Simulation summary

MgHfN2 [P3m1] / HISS / theoretical smallest direct gap: 5.097 eV
rhombohedral Zr₃C₂ [R3̄c] / PET-OMAD-S (machine-learned potential) / volume: 15.1 Å³ per atom